Simulation summary

r²SCAN+rVV10 run on monoclinic NbNi2TeSe2 (P21/m) finished: lightness (L*) = 70, CIELAB red-green coordinate a* = -1, colour coordinate b* = 0.00, chroma C* = 1
r2SCAN run on cubic intermetallic Au4InBi (F-43m) finished: optical absorption per unit volume of a small spherical particle in water between 400 and 700 nm = 11 μm²/μm³, optical absorption per unit volume of a small spherical particle in water between 700 and 1350 nm = 6.2 μm²/μm³
HSE06 run on orthorhombic CeAcTaN4 (cerium actinium tantalum nitride) (Cmcm) finished: computed band gap = 1.28 eV
r2SCAN run on orthorhombic intermetallic Zr2Rh5Ga (Pbam) finished: interband ε_2 at 0.5 eV = 61, interband ε_2 at 0.75 eV = 39, interband ε_2 at 1 eV = 27, interband ε_2 at 1.25 eV = 18, interband ε_2 at 1.5 eV = 19, interband ε_2 at 2 eV = 27
r2SCAN run on tetragonal Rb4KCu3F12 (rubidium potassium copper fluoride) (I4/mmm) finished: formation energy = -2.47 eV/atom
r2SCAN run on orthorhombic intermetallic VRhIr2 (Cmcm) finished: real part of the dielectric function at 633 nm = 12, imaginary dielectric function ε_2(633 nm) = 58
r²SCAN+U run on orthorhombic K2Np2O7 (potassium neptunium oxide) (Imma) finished: net magnetization = 0.00 μB per atom
r2SCAN run on La3RhPt2In3 (P-62m) finished: DOS at E_F with SOC = 0.70 per eV per atom
r²SCAN+U+rVV10 run on rhombohedral CsTl2Mn3Cl9 (cesium thallium manganese chloride) (R-3m) finished: energy above the hull (EAH) = 20 meV per atom, crystallographic density D_x = 4.38 g/cm^3, energy of formation including the spin-orbit interaction = -1.601 eV/atom
HSE06 run on monoclinic Ho4B6O15 (C2/c) (remark: 4f levels left out) finished: computed minimum direct band gap = 7.44 eV
r²SCAN+U run on triclinic K2Mn(SO4)2·2H2O (P-1) finished: effective mass of holes at 3° to the b-axis = 1.9 m₀, m_h at 10° to the (100) plane normal = 12 m₀
r2SCAN run on tetragonal intermetallic MoNi3Zn2 (P4/mmm) finished: Mo-4d N(E_F) per eV per Mo atom = 0.98, Ni-3d N(E_F) per eV per Ni atom = 0.54, Zn-3d N(E_F) per eV per Zn atom = 0.011